Calculated properties

crystal	space group	functional	average QTAIM atomic volume of N [Å³]	average QTAIM atomic volume of H [Å³]	average QTAIM atomic volume of Fe [Å³]	average QTAIM atomic volume of C [Å³]	average QTAIM atomic volume of O [Å³]	average QTAIM atomic volume of S [Å³]
C13H9Fe2NO6S	#2	r²SCAN+rVV10	12.1	6.4	9.3	10.1	18.9	22.8